Within DFT-r2SCAN, an O atom (bonded to 1 Ga and 2 Zn; 2.64 Å from the defect) at an O vacancy with one H 2.2 Å away (charge -1; as H on metal; the missing O was bonded to 2 In and 1 Ga; the metals nearest to the vacant site are In at 1.4 Å, In at 1.9 Å, Ga at 2.9 Å, Zn at 3.0 Å and Ga at 3.1 Å) in a-InGaZnO$_{4}$ at a low density of 5.53 g/cm³ (remark: not checked against measurements; a learned potential made the glass; it may ionize in a larger cell; metals trap two of the electrons, and in HSE06 such forms are almost never as stable as charge +1; without the cell's charged background, about 0.2 eV higher per unit of positive charge; with the core hole its sign may differ) is found to have an initial-state O 1s binding energy relative to the average for oxygen in the defect-free film of -0.43 eV and an initial-state oxygen 1s core-electron binding energy minus that of the same atom without the defect of -0.37 eV.
A Ga atom (bonded to 4 O; 3.24 Å from the defect) at interstitial H (charge -1; as a hydroxyl; nearest metals Ga at 2.3 Å, Ga at 2.6 Å, Ga at 2.7 Å, Zn at 3.0 Å and Ga at 3.2 Å) in amorphous GaZnO_x (Ga/Zn = 5/1) was studied in DFT-r2SCAN (remark: such values missed their lab check; a learned potential made the glass; metals trap two of the electrons; includes a lasting rearrangement of the glass), where its C_Q (e²qQ/h) of ⁷¹Ga equals 20.2 MHz and its η$_{Q}$ equals 0.29.
Within DFT-r2SCAN, Ti at the coincidence interface of Ir(111) with cubic (3C) SiC(111) terminated by Si (one impurity atom per 0.77 nm², near-coincidence match of 4:3 surface cells, in-plane rotation 30°, misfit accommodated by straining SiC 1.9% and 1.9%) (remark: not checked against measurements; an idealized interface, with no sites tried inside the SiC; the conductor would break within itself first; includes a transfer of charge that parted faces wouldn't have) is found to have a free-surface segregation energy of a solute from a substitutional site in bulk Ir to the SiC fracture surface (negative if bound) of 2.64 eV.
perovskite (BaTiO$_{3}$)_8 containing 2 Ba-site Sr and 2 Ti-site Hf (solid solution modeled by a single SQS, zero applied stress, Cm space group, a ≤ b ≤ c in pseudocubic notation) was studied in DFT-PBEsol (remark: the same calculation in PBEsol on the r2SCAN+rVV10 structure missed its lab check), where its high-frequency dielectric constant along a equals 5.55, its high-frequency dielectric constant along b equals 5.55 and its optical dielectric constant along the c axis equals 5.26.
SiBr adsorbed on Si-terminated Mo5Si3(110) was studied in optB88-vdW//rev-vdW-DF2 (remark: the same calculation in rev-vdW-DF2 missed its lab check), where its E$_{form}$ (ref. SiH$_{4}$(g), HBr(g), H$_{2}$(g)) equals -1.50 eV.
A rhenium dopant on an aluminum site (Re$_{Al}$) in alpha-aluminum(III) oxide (charge +1, spin 3/2, about C3 symmetry, nucleus: Al with 6 O at 1.82 to 2.01 Å, 2.87 Å from the atom with the most spin, mean of 3 alike) was studied in r2SCAN on HSE06 geometries, where its aluminum-27 nuclear quadrupole coupling eQV_zz/h equals -2.59 MHz and its site spin magnetisation (Voronoi-cell integration) equals 0.004 electrons.
An osmium dopant on a germanium site (Os$_{Ge}$) in rutile germanium(IV) oxide (spin magnetic moments of 2 and 1 μB in charge states 0 and -1, respectively) was studied in DFT-r2SCAN (remark: one charge would lose its carrier to a band; such values missed their lab check), where its Franck–Condon shift d$_{FC}$ in charge state 0, from the geometry of charge state -1 equals 0.68 eV, its mean number of phonons emitted (Huang–Rhys factor) on relaxing in charge state 0 from the charge -1 geometry equals 8.5, its ħΩ (charge 0, 0/-1 configuration coordinate) equals 72 meV, its Franck–Condon shift d$_{FC}$ in charge state -1, from the geometry of charge state 0 equals 0.58 eV, its mean number of phonons emitted (Huang–Rhys factor) on relaxing in charge state -1 from the charge 0 geometry equals 7.1 and its ħΩ (charge -1, 0/-1 configuration coordinate) equals 70 meV.
Within RPBE//r2SCAN+rVV10, the reaction OH* + tBuOH → OtBu* + H2O (surface group's replacement) on hydroxylated bixbyite In$_{2}$O$_{3}$(111) (3.4 bridging OH nm⁻²) (slab model with a 1.78 nm² lateral cell) (remark: not checked against measurements; the product isn't quite the equation's) is found to have a net reaction energy including product desorption, from separated reactants to separated products of 0.29 eV, an E(adsorbed products) − E(separated reactants), before desorption of 0.22 eV and an energy needed to release the adsorbed product into the gas phase of 0.07 eV.
(CH3)2NNH2(ads) → CH3N(CH2)NH2(ads) + H(ads) on Rh(111) at a PF3 precoverage of 3.0 nm⁻² (slab cell with a surface area of 1.01 nm²) was studied in RPBE//rev-vdW-DF2 (remark: the barrier may be too high, as the path starts above the reactants' lowest state; the layer rearranges into a higher form than its reference, and a lower one may exist), where its forward barrier E$_{a}$,fwd, referenced to the adsorbed reactant equals 1.41 eV and its ΔΔE_TS (covered − clean, each vs. gas phase) equals 0.50 eV.
Within G0W0@ωB97X-D3(BJ)//ωB97X-D3(BJ), gaseous ScCp3 (name: tris(cyclopentadienyl)scandium) (remark: not checked against measurements) is found to have a BE of occupied level 1 (levels counted from the highest, degeneracies grouped) of 6.9 eV, a BE of occupied level 2 (levels counted from the highest, degeneracies grouped) of 8.5 eV, a BE of occupied level 3 (levels counted from the highest, degeneracies grouped) of 8.8 eV, a BE of occupied level 4 (levels counted from the highest, degeneracies grouped) of 9.0 eV, a BE of occupied level 5 (levels counted from the highest, degeneracies grouped) of 12.6 eV and a BE of occupied level 6 (levels counted from the highest, degeneracies grouped) of 12.7 eV.
H loss from Si$_{3}$H$_{8}$* to form SiH$_{3}$SiH$_{2}$SiH$_{2}$* and H* on the Si-terminated (111) facet of C54-type TiSi$_{2}$ already bearing 15.4 F adatoms per nm² (slab area 1.36 × 10⁻¹⁴ cm² per cell) was studied in RPBE//rev-vdW-DF2 (remark: the layer has a lower arrangement that the search missed; the surface itself rearranges; counts from the reactant's rearranged layer; may include a further rebuilding of the surface; it binds differently on the clean surface), where its ΔΔE_TS (covered − clean, each vs. gas phase) equals 1.87 eV.
The recoil ejection of W from the surface of W(110), with half a layer of O in threefold hollows (2×1) (kick along the outward normal to the W atom, which has 10 W-W and 1 W-O bonds to the surface and lies 1.20 Å below the highest atom, 1.13 nm² cell at 0 K) was studied in r2SCAN molecular dynamics (remark: this method missed its lab check on differences between elements' cohesive energies; the free atom's calculated spin isn't the real one's; it probably has to squeeze past another atom), where its recoil ejection threshold equals 10.9 eV and its minimum recoil energy for ejection over the removal energy at frozen geometry equals 1.10.